HSE06-D3(BJ)//r2SCAN+rVV10 run on clean (110) surface of InP, neutral Bi atom on P's site, 1.47 nm² surface cell (remark: r2SCAN+rVV10 missed its lab check) finished: segregation energy from the sixth atomic layer to the top atomic layer (negative if favourable) = -1.01 eV, segregation energy from the sixth atomic layer to the second atomic layer (negative if favourable) = -0.11 eV, segregation energy from the sixth atomic layer to the third atomic layer (negative if favourable) = -0.16 eV, segregation energy from the sixth atomic layer to the fourth atomic layer (negative if favourable) = -0.03 eV
PBEsol (partly with r2SCAN force constants) + T-matrix and Boltzmann transport run on zinc-blende silicon carbide, Fe incorporated on the Si sublattice (Fe_Si), defect conc. 1E20/cm3, q = +2, 2 unpaired e⁻, excl. free-carrier scattering (remark: the same calculation in r2SCAN missed its lab check on dopants that give free carriers; leaves out scattering by the defect's spin or reorientation; may not be converged in the phonon mesh; from a small supercell, whose images affect the defect strongly) finished: lattice thermal conductivity at 300 K (with only the defect's mass change) = 306 W/(m K)